DFT results

Formula & Space group & Method & Lightness in the CIE L*a*b* color space & Redness (a*) & b* & C* value in CIELAB color space \\
\hline
SrLa₂Au₂ intermetallic & P4/mbm & r2SCAN meta-GGA & 82 & -1 & 8 & 8 \\